Simulation summary

We ran GGA-PBEsol on Hf2WSi2 [P4/mbm] (remark: without LO-TO splitting) and found that its maximum zone-center phonon frequency (no LO-TO splitting) is 467 cm^-1. When Ca2GaIr2 [Immm, No. 71] is calculated with r²SCAN, the lattice parameter a is 4.020 Å, the b-axis lattice constant is 5.687 Å, the c lattice constant is 8.951 Å, the calculated density is 8.672 g/cc, the average nearest-neighbor distance ⟨dNN⟩ is 2.727 Å and the average distance between Ga and its 4 nearest neighbours is 2.542 Å.